Measurements on unstrained GeO2 (rutile, P42/mnm) find a band gap of 4.68 eV. According to PBE+D3(BJ), rutile GeO<sub>2</sub> (-1.2% equibiaxial strain in (001)) has a calculated band gap E<sub>g</sub> of 1.50 eV.